DFT results

We ran r²SCAN on Cu1 Sb3 Zr5 (space group P6_3/mcm) and found that its bulk modulus is 124 GPa.
We ran r²SCAN on Mn1 S3 V1 (space group P-1) and found that its bulk modulus is 59 GPa.